TiMoTe4 (Pmmn) / r2SCAN / density of states within about 0.4 eV of the Fermi level: 0.637 states/eV per atom
lanthanum bismuth oxide La₂BiO₂ (I4/mmm) / r²SCAN+D3(BJ) / density of states within about 0.4 eV of the Fermi level: 0.158 states/eV per atom
tungsten aluminum carbide W₈Al₃C (P422) / r2SCAN / density of states within about 0.4 eV of the Fermi level: 0.566 states/eV per atom / highest zone-centre vibration of the computed cell: 582.6 cm⁻¹
Zr3PdPt2Zn3In3 (Imm2), at 20 GPa / LDA / density of states within about 0.4 eV of the Fermi level: 0.347 states/eV per atom
Mg-Ag-Pd-Sn compound Mg₂AgPd₂Sn (C2/m) / PBEsol / density of states within about 0.4 eV of the Fermi level: 0.304 states/eV per atom / highest zone-centre vibration of the computed cell: 266.5 cm⁻¹
niobium cobalt silicide NbCo₂Si₂ (I4/mmm) / r2SCAN / density of states within about 0.4 eV of the Fermi level: 0.502 states/eV per atom / highest zone-centre vibration of the computed cell: 558.4 cm⁻¹
Ba₃CaIr₂Ag₂N₂ (Fmmm) / PBEsol / density of states within about 0.4 eV of the Fermi level: 0.375 states/eV per atom / shear modulus (Hill average): 34.71 GPa / Young's modulus (Hill average): 89.55 GPa / highest zone-centre vibration of the computed cell: 880.0 cm⁻¹ / energy of mixing from Ba2IrAgN and Ca2IrAgN in the P4/mmm structure: 39.91 meV/atom / Poisson's ratio (Hill average): 0.290
gallium telluride Ga₃Te₂ (C2/m) / HSE06 / density of states within about 0.4 eV of the Fermi level: 0.267 states/eV per atom
Ta-V-Nb-Ru compound TaV₃Nb₂Ru₂ (Fmmm) / PBEsol / density of states within about 0.4 eV of the Fermi level: 0.672 states/eV per atom / shear modulus (Hill average): 96.76 GPa / Young's modulus (Hill average): 254.9 GPa / highest zone-centre vibration of the computed cell: 297.4 cm⁻¹ / energy of mixing from Ta2NbRu and V2NbRu in the P4/mmm structure: 33.53 meV/atom / Poisson's ratio (Hill average): 0.317
Y4ZrTiZn6 (C2/m) / r2SCAN (remark: doubtful: two programs disagree under PBEsol) / density of states within about 0.4 eV of the Fermi level: 0.636 states/eV per atom / largest spin moment on one atom: 1.538 μB
Ti₄V₄C₃N (I4mm) / LDA / density of states within about 0.4 eV of the Fermi level: 0.727 states/eV per atom
W₃P₂N (R32) / r2SCAN / density of states within about 0.4 eV of the Fermi level: 0.494 states/eV per atom / energy of mixing from WN and WP in the P-6m2 structure: 230.6 meV/atom
Mg2PdPtH8 (C2/m) / PBEsol / density of states within about 0.4 eV of the Fermi level: 0.047 states/eV per atom
barium niobium tin oxide Ba₃NbSn₂O₉ (P-3m1) / HSE06 / density of states within about 0.4 eV of the Fermi level: 0.126 states/eV per atom
BaSrMg4Ag6 (P6/mmm), +4.5% biaxial strain in the (10-10) plane, other dimensions held / r2SCAN / density of states within about 0.4 eV of the Fermi level: 0.450 states/eV per atom / mean in-plane stress, positive in tension: 4.163 GPa
niobium rhodium tin antimonide Nb₄Rh₄Sn₃Sb (P-43m), biaxially strained by +1% in the (111) plane / r²SCAN+SOC / density of states within about 0.4 eV of the Fermi level: 0.870 states/eV per atom / energy relative to the unstrained cell: 3.125 meV/atom / mean in-plane stress, positive in tension: 2.526 GPa